Formula, Case, Functional, Remark, Peak absorption cross section at the oxygen K edge (1st peak out of 2) [Mb], Oxygen K-edge photoabsorption cross section at peak 2 of 2 [Mb]
amorphous InGaZnO4 of low density (5.24 g/cm³), "O atom (neighbours Ga at 1.83 Å (which has 4 O), Zn at 1.92 Å (3 O), Zn at 2.04 Å (4 O)), defect-free, quenched sample 6, 1 eV broadening, energy scale calibrated to ZnO's measured peak", r2SCAN with half a core hole, not checked against measurements; a learned potential made the glass, 1.26, 0.64